Computed values

r2SCAN+rVV10 gives La5Bi4S (Immm, orthorhombic) a resistivity–mean free path product along the worst axis of 61.6 ×10⁻¹⁶ Ω m².
r2SCAN meta-GGA gives Ti2Ta4C3P3 (C2/c, monoclinic) a resistivity–mean free path product along the worst axis of 20.0 ×10⁻¹⁶ Ω m².